HSE06 + Boltzmann transport with a constant relaxation time gives Hf2Ni2Sn [P4/mbm] (relaxed using the r2SCAN functional) (remark: the same calculation in r2SCAN missed its lab check on Hall coefficients for a constant mean free path; so anisotropic that a polycrystal's value can lie far from the mean) an ordinary low-field Hall coefficient R_H for B ∥ a at 295 K (negative for electrons) of 2.52 ×10⁻¹⁰ m³/C, a low-field ordinary R_H (295 K, H ∥ c) of 14.4 ×10⁻¹⁰ m³/C and an orientationally averaged weak-field ordinary Hall coefficient at 295 K of 6.47 ×10⁻¹⁰ m³/C.
r2SCAN gives an O atom (bonded to 3 In and 1 Zn; 2.80 Å from the defect) at an O vacancy holding two H (charge 0; as two H on metals; the missing O was bonded to 2 In and 2 Zn; nearest metals Zn at 1.9 Å, In at 2.1 Å, In at 2.2 Å, Zn at 3.0 Å and Zn at 3.3 Å) in amorphous InZnO_x (In/Zn = 1/2) (remark: such values missed their lab check; a learned potential made the glass) an electric quadrupole coupling constant C_Q of the O-17 nucleus of 2.53 MHz and a η_Q of 0.88.
r²SCAN+rVV10 predicts that the reaction H* + H* → H2(g) (recombinative desorption) at two neighbouring top atoms (Ga-H and Ga-H) on H-covered GaN(0001), strained by +3.0% in its plane (H on three top atoms in four, 1.11 nm² cell) has a d(H–H) at the TS (bond formed) of 0.78 Å, a TS bond length of the shorter of the two Ga–H bonds that are cleaved of 2.40 Å, a TS bond length of the longer of the two Ga–H bonds that are cleaved of 2.45 Å and a lower-bound estimate of the transition structure's imaginary frequency of 368 1/cm.
transition-state theory on r²SCAN+rVV10 gives tetrakis(dimethylamido)hafnium adsorbed on a full inhibitor layer of ethanethiol (bound by EtSH + OH* → C2H5S* + H2O; 3.3 per nm²) on amorphous HfO2 with 6.7 OH per nm² (1.19 nm² cell, gas at 10 Pa) (remark: not checked against measurements; one patch of a glass that a learned potential made; with estimated vibrations) a log10(equilibrium coverage) of the molecularly adsorbed species at 250 °C, as a fraction of sites and with reactions neglected of -14.2.
r2SCAN gives Sc-substituted polar orthorhombic ZrO2 with Sc on 6.25% of cation sites and 1.56% of the O sites vacant to compensate it ((111) epitaxial film, 0% biaxial strain, alloy modeled by one Zr30Sc2O63 SQS) (remark: not checked against measurements) an a-axis lattice parameter of 5.272 Å, a unit-cell edge b of 5.066 Å and a c-axis lattice parameter of 5.115 Å.
RPBE//r²SCAN+rVV10 gives the reaction SiH2(g) + H* → SiH3* (insertion in a surface bond) at a surface Si atom on H-terminated Si(111) (1.15 nm² supercell) (remark: not checked against measurements; a structure isn't fully relaxed) a reaction energy relative to the separated reactants of -2.44 eV.
PBEsol ΔSCF on r²SCAN+rVV10 geometries gives a surface Ta atom (bonded to 5 N, and to F of the adsorbate; 0.7 Å below the adsorbate-free surface's top heavy atom; one of 4 alike) beside reacted octafluorocyclobutane (split into C4F6 (on Ta) and 2 × F (on Ta)) on distorted cubic TaN(100) without adsorbates (adsorbed at an areal density of 0.65/nm²) (remark: its lab check passed, but had no case like this; the thin slab distorts; the surface is metastable, as it has a lower form; the slab is probably too thin, so it may be 0.4 eV off; other products may be lower) a Ta 4f7/2 relative binding energy (substrate line set to zero) of 0.01 eV.
PBEsol ΔSCF on r²SCAN+rVV10 geometries predicts that a C atom (in C6H6N; bonded to H and 2 C; one of 5 alike) of the adsorbed product of the step OH* + aniline → NHPh* + H2O on hydroxyl-terminated bixbyite In2O3(111) with 3.4 bridging OH groups per square nanometer (adsorbed at an areal density of 0.56/nm²) (remark: the product may have lower forms) has a BE(C 1s) relative to E_vac of the surface prior to adsorption (single-line experimental calibration) of 288.59 eV.